At the r2SCAN meta-GGA level, triclinic copper sulfide Cu17S8 in P-1 shows an average volume per atom of 15.4 Å^3/atom.
According to r2SCAN meta-GGA, triclinic cadmium zinc tin oxide CdZnSn2O6 in P-1 has an average volume per atom of 12.6 Å^3/atom.